First-principles data

Formula & System & Method & Remark & Result \\
\hline
β-Si$_{3}$N$_{4}$(0001) with surface group densities of 6.0 nm⁻² (OH) and 6.0 nm⁻² (NH) & Mo(CO)6 adsorbed, 1.50 nm² cell, gas at 10 Pa & transition-state theory on optB88-vdW//r2SCAN+rVV10 & not checked against measurements; the slab has a lower form & lg θ$_{eq}$ for molecular adsorption at 250 °C, with no reactions considered -7.3 \\
clean W(110) & MoO2Cl2 adsorbed on a full inhibitor layer of bis(dimethylamino)dimethylsilane (bound by SiMe2(NMe2)2 → SiC4H12N* + C2H6N*; 1.3 per nm²), less one molecule per cell,, 1.48 nm² cell, gas at 10 Pa & transition-state theory on rev-vdW-DF2//r2SCAN+rVV10 & not checked against measurements; with estimated vibrations & lg θ$_{eq}$ for molecular adsorption at 400 °C, with no reactions considered 0.0 \\
amorphous Al2O3 with 7.2 OH per nm² & tetrakis(dimethylamido)hafnium adsorbed on a full inhibitor layer of ethanol (bound by EtOH + OH* → C2H5O* + H2O; 5.4 per nm²), less one molecule per cell,, 1.11 nm² cell, gas at 10 Pa & transition-state theory on ωB97M-V//r2SCAN+rVV10 & not checked against measurements; one patch of a glass that a learned potential made; the slab has a lower form; with estimated vibrations & lg θ$_{eq}$ for molecular adsorption at 250 °C, with no reactions considered -6.5 \\
OH-terminated amorphous SiO$_{2}$ (4.1 OH nm⁻²) & bis(ethylbenzene)molybdenum adsorbed on a full inhibitor layer of bis(dimethylamino)dimethylsilane (bound by SiMe2(NMe2)2 + H* → SiC4H12N* + C2H7N; 2.1 per nm²), 1.45 nm² cell, gas at 10 Pa & transition-state theory on optB88-vdW//r2SCAN+rVV10 & not checked against measurements; one patch of a glass that a learned potential made; the slab has a lower form; with estimated vibrations & lg θ$_{eq}$ for molecular adsorption at 250 °C, with no reactions considered -5.2 \\
bare Ru(0001) & AlCl3 adsorbed on a full inhibitor layer of butanethiol (bound by BuSH → C4H9S* + ½ H2; 5.7 per nm²), 1.57 nm² cell, gas at 10 Pa & transition-state theory on r2SCAN+rVV10 & not checked against measurements; with estimated vibrations & lg θ$_{eq}$ for molecular adsorption at 250 °C, with no reactions considered -8.4 \\
clean Mo(110) & MoO2Cl2 adsorbed on a full inhibitor layer of ethanol (bound by EtOH → C2H5O* + ½ H2; 5.9 per nm²), 1.54 nm² cell, gas at 10 Pa & transition-state theory on rev-vdW-DF2//r2SCAN+rVV10 & not checked against measurements; it binds more strongly between the inhibitors; the adsorbed precursor is ionized, so this holds only at about one per cell; with estimated vibrations & lg θ$_{eq}$ for molecular adsorption at 400 °C, with no reactions considered -5.6 \\